At the r2SCAN level, the (10-11) CaLa<sub>4</sub>Si<sub>3</sub>O<sub>13</sub> surface (P6<sub>3</sub>, No. 173) shows a surface energy γ of 1.22 J m-2.

At the r2SCAN level, the (001) Ra<sub>3</sub>Ga<sub>3</sub>N<sub>5</sub> surface (C2/c, No. 15) shows a surface energy γ of 0.64 J m-2.

According to r²SCAN+rVV10, the (101) PbHfS<sub>3</sub> surface (Pnma, No. 62) has a surface energy γ of 0.42 J m-2.

According to r2SCAN, the (011) surface of Ca3Ag6In5 (Immm) has a surface energy γ of 0.71 J m-2.

According to r²SCAN+rVV10, tetragonal PrAg2Sn2 (116) (I4/mmm, No. 139) has a surface energy γ of 0.97 J m-2.

According to r²SCAN+rVV10, the (31-1) Zn<sub>2</sub>Sn<sub>2</sub>SbAs<sub>3</sub> surface (C2, No. 5) has a surface energy γ of 0.74 J m-2.

According to r2SCAN, the (0001) surface of ScTiNi2Sn2 (R3m) (no spin) has a surface energy γ of 1.47 J m-2.

According to r²SCAN+rVV10, the (221) Rb<sub>2</sub>TiTeS<sub>2</sub> surface (Cmcm, No. 63) has a surface energy γ of 0.37 J m-2.

According to r2SCAN, the (10-2) hexaindium heptasulfide surface (P2<sub>1</sub>/m, No. 11) has a surface energy γ of 0.28 J m-2.

According to r²SCAN+rVV10, the (100) surface of BaZnSbF (P4/nmm) has a surface energy γ of 0.68 J m-2.

At the r2SCAN level, the (110) Ca<sub>2</sub>HfO<sub>4</sub> surface (P4<sub>2</sub>/ncm, No. 138) shows a surface energy γ of 1.19 J m-2.

At the r2SCAN level, the (10-10) Y<sub>2</sub>Fe<sub>12</sub>Co<sub>5</sub> surface (R-3m, No. 166) shows a surface energy γ of 2.18 J m-2.

At the r²SCAN+rVV10 level, the (100) Nb<sub>8</sub>Ru surface (Fmmm, No. 69) shows a surface energy γ of 2.64 J m-2.

At the r2SCAN level, the (10-13) K<sub>3</sub>I<sub>2</sub>Br surface (P-3m1, No. 164) shows a surface energy γ of 0.17 J m-2.

At the r2SCAN level, the (001) Co<sub>9</sub>Si<sub>4</sub>B<sub>2</sub> surface (I-42m, No. 121) shows a surface energy γ of 2.14 J m-2.

At the r2SCAN level, the (01-15) CaHf<sub>4</sub>Se<sub>8</sub> surface (R-3m, No. 166) shows a surface energy γ of 0.43 J m-2.